Calculated properties

At the hybrid DFT (HSE06) level, C8H10Br3Cu2NO2 (P-1) shows a calculated minimum direct band gap of 1.40 eV, a calculated electronic band gap E_g with SOC included of 1.37 eV and a calculated direct gap E_g,dir with spin-orbit coupling included of 1.39 eV.
According to DFT (r2SCAN), LiAmO2 (Pnma) has an E_f of -2.71 eV atom⁻¹.
At the DFT (r2SCAN) level, SrZnGa (Imm2) (remark: metallic, and in good metals electrons carry most of the heat) shows a Wiedemann–Franz electronic thermal conductivity at 300 K of 15 W/mK, a bulk/shear modulus ratio of 1.43, a longitudinal wave velocity of 4.03 km/s, a transverse sound velocity of 2.42 km/s, an average speed of sound of 2.68 km/s, a Debye temperature (Θ_D) of 278 K and a κ_L,min of 0.60 W/mK.
At the DFT (r2SCAN) level, Ba2Pt4AgZn3 (P-4m2) shows an E_f of -0.62 eV atom⁻¹.